AlEt3 adsorbed on TiN(111), with a full layer of O in the places of the next N, molecularly adsorbed at 1.08 per nm² by rev-vdW-DF2 (remark: an idealized termination; a bond of the surface opens) → shortest adsorbate–surface C–Ti distance 2.15 Å